With DFT-r2SCAN, we obtain for the neutral Ca self-interstitial in rhombohedral calcium tin bismuth oxide (Ca₂SnBiO₆) (#146) (cell size N_atoms = 30) (remark: doubtful: the average over energy may be far from the value at the Fermi level itself, and can even change the other way) a density of states within about 0.4 eV of the Fermi level of 0.091 states/eV per atom.